HgCd$_{2}$Mg$_{2}$Te$_{5}$ [R3m] ((0001)-plane biaxial strain: -3.6%, cell clamped out of plane) was studied in GW (G0W0@r²SCAN), where its calculated smallest direct gap equals 1.652 eV.